DFT results

Crystal & Symmetry & System & Method & Remark & Result \\
\hline
zinc-blende GaP & F-43m & Rh on Ga's site, net spin 3 μB at charge -1 and 2 μB at charge -2 & HISS & such barriers missed their lab check, and real ones can be far lower & Marcus barrier height for electron trapping at the defect with charge -1 0.10 eV \\
anatase TiO2 & I41/amd & N on O's site, net spin 1 μB at charge +2 and 0 μB at charge +1, in a metastable form at charge +2 & DD-r2SCAN & one charge is never the lowest (negative U); the host also self-traps holes; such barriers missed their lab check, and real ones can be far lower & E$_{b}$ (Marcus), hole capture, q = +1 0.32 eV \\
zinc-blende Si$_{0.5}$Ge$_{0.5}$ & F$\bar{4}$3m, no. 216 & B-vacancy pair (B$_{Ge}$–Vac$_{Ge}$), alloy with ordered site occupancy, spin-only moment 0 μ_B at charge state -1, 1 μ_B at charge state -2, higher-energy metastable configuration at charge state -1 & HISS & the same atoms are lower as another defect; the spin is unsure; the pair isn't bound at some charges; other motions may carry the capture; such barriers missed their lab check, and real ones can be far lower & Marcus barrier height for electron trapping at the defect with charge -1 0.13 eV \\
α-quartz SiO$_{2}$ & - & S-H pair (S$_{O}$–H$_{i}$), total magnetic moment 0 μB for q = +1 and 1 μB for q = 0, metastable configuration at q = 0 & HSE06 & one charge is never the lowest (negative U); other motions may carry the capture; one vibration describes it poorly; from an extrapolated curve; such barriers missed their lab check, and real ones can be far lower & E$_{b}$ (Marcus), hole capture, q = 0 0.49 eV \\
cubic Y$_{2}$O$_{3}$ & Ia$\bar{3}$, no. 206 & Cu on the Y site, Y site in a shell of 6 O, mean radius 2.28 Å, charge states 0 and -1 with net moments of 2 μB and 1 μB respectively, the 0 state being metastable & r2SCAN & such barriers missed their lab check, and real ones can be far lower & Marcus barrier height for electron trapping at the defect with charge 0 1.48 eV \\
bromellite (BeO) & - & H interstitial defect, total magnetic moment 0 μB for q = +1 and 1 μB for q = 0, metastable configuration at q = +1 & r2SCAN & one charge is never the lowest (negative U); other motions may carry the capture; one vibration describes it poorly; from an extrapolated curve; such barriers missed their lab check, and real ones can be far lower & E$_{b}$ (Marcus), hole capture, q = 0 0.05 eV \\
hexagonal La$_{2}$O$_{3}$ & - & Ni on the La site, total magnetic moment 2 μB for q = -1 and 1 μB for q = -2, metastable configuration at q = -2 & DD-r2SCAN & it has rearranged away from the named sites; one vibration describes it poorly; the host also self-traps holes; such barriers missed their lab check, and real ones can be far lower & E$_{b}$ (Marcus), hole capture, q = -2 1.29 eV \\
wurtzite GaN & P6$_{3}$mc, no. 186 & Be-vacancy pair (Be$_{Ga}$–Vac$_{Ga}$), net magnetization 2 μB (q = 0), 3 μB (q = -1) & HISS & the same atoms are lower as another defect; may be a broken-symmetry spin state; the spin is unsure; the carrier's state changes on the way, so the curve is extrapolated; the carrier changes its orbital on the way; such barriers missed their lab check, and real ones can be far lower & Marcus barrier height for electron trapping at the defect with charge 0 1.14 eV \\
beta-Si$_{3}$N$_{4}$ & P6$_{3}$/m, no. 176 & C-Ti pair (C$_{Si}$–Ti$_{Si}$), total magnetic moment 1 μB for q = -1 and 0 μB for q = -2, metastable configuration at q = -2 & HSE06 & it has rearranged away from the named sites; a lower electronic state was found; the carrier changes its orbital on the way; one vibration describes it poorly; such barriers missed their lab check, and real ones can be far lower & Marcus barrier height for electron trapping at the defect with charge -1 0.02 eV; E$_{b}$ (Marcus), hole capture, q = -2 1.08 eV \\
ordered Hf$_{0.5}$Zr$_{0.5}$O$_{2}$ & Pc, no. 7 & Hf vacancy defect, total magnetic moment 0 μB for q = -2 and 1 μB for q = -3, metastable configuration at q = -3 & DD-r2SCAN & a lower electronic state was found; one charge is never the lowest (negative U); one vibration describes it poorly; the host also self-traps holes; from an extrapolated curve; such barriers missed their lab check, and real ones can be far lower & E$_{b}$ (Marcus), hole capture, q = -3 0.16 eV \\
wurtzite AlN & P6$_{3}$mc, no. 186 & vanadium on the Al site, net magnetization 2 μB (q = 0), 3 μB (q = -1) & HSE06 & such barriers missed their lab check, and real ones can be far lower & Marcus barrier height for electron trapping at the defect with charge 0 0.01 eV \\